Au5Cu3 in Cmmm, No. 65 / r2SCAN / density of states at the Fermi energy: 0.28 per eV per atom
WCe6O12 in R-3, No. 148 / r²SCAN+U / density of states at the Fermi energy: 0.96 per eV per atom
Ni2DySi2 in I4/mmm, No. 139 / r2SCAN / density of states at the Fermi energy: 0.60 per eV per atom
Sn2AuNiLa in P4/nmm, No. 129 / r2SCAN / density of states at the Fermi energy: 0.38 per eV per atom
Al13Fe2 in P-1, No. 2 / r2SCAN / density of states at the Fermi energy: 0.37 per eV per atom
Ba3RhPt6B2 in R-3m / r2SCAN / density of states at the Fermi energy: 0.39 per eV per atom
Zn4Pt3MgSr2 in P-4m2, No. 115 / r2SCAN / density of states at the Fermi energy: 0.42 per eV per atom
CaBaSi2 in Pmc21, No. 26 / r2SCAN / density of states at the Fermi energy: 0.36 per eV per atom